r2SCAN+U predicts that a MgV$_{4}$O$_{10}$(01$\bar{1}$) slab (P$\bar{1}$) has an E$_{ads}$ (H$_{2}$O, metal/metalloid ion site) of -1.16 eV, an E$_{ads}$ (NH$_{3}$, metal/metalloid ion site) of -1.34 eV and an adsorption energy difference (H$_{2}$O minus NH$_{3}$) at a metal or metalloid cation site of 0.18 eV.